Within r2SCAN meta-GGA, an O atom (bonded to 1 Ga and 3 Zn; 3.55 Å from the defect) at interstitial H (charge -1; as a hydroxyl; nearest metals Zn at 2.5 Å, Ga at 2.5 Å, Zn at 2.6 Å, Ga at 2.7 Å and Zn at 2.8 Å) in amorphous gallium zinc oxide with an atomic Ga:Zn ratio of 1:2 (remark: not checked against measurements; a learned potential made the glass; it may ionize in a larger cell; metals trap two of the electrons, and in HSE06 such forms are almost never as stable as charge +1; without the cell's charged background, about 0.2 eV higher per unit of positive charge; with the core hole its sign may differ) is found to have an initial-state O 1s binding-energy shift (relative to its element's mean in the defect-free film) of -0.13 eV and an initial-state O 1s binding-energy shift (relative to the same atom without the defect) of 0.01 eV. CH₃CH(CH₃)OH* dissociation to CH₃CH(CH₂)OH* + H* on Cl/Ru(0001) with 5.9 Cl atoms/nm² (cell cross-section 1.02 nm^2) was studied in rev-vdW-DF2, where its C-H distance in the transition state (breaking bond) equals 1.58 Å, its magnitude of the transition state's imaginary frequency (rigid slab) equals 923 cm-1, its net Bader charge on the adsorbate in the transition state equals -0.08 e and its zero-point correction to the forward barrier equals -0.17 eV. TaF₅ adsorbed on a silicon-terminated TaSi₂(101̄2) slab precovered with 13.8 hydrogen atoms per nm² (cell cross-section 1.53 nm^2) was studied in r2SCAN+rVV10//rev-vdW-DF2 (remark: the same calculation in rev-vdW-DF2 missed its lab check on clean surfaces; it binds differently on the clean surface), where its change in adsorption energy from the clean surface (positive if weaker) equals 0.24 eV. Within DFT (PBEsol), a 4-atom Sn cluster on Si(100)-(2×1), with one H on each dimer atom (unreacted with the surface) (remark: the same calculation in r2SCAN+rVV10 missed its lab check; rests on an intact structure that is metastable against reacting with the surface) is found to have an energy of the heaped or upright form less the flat-lying form of -0.20 eV.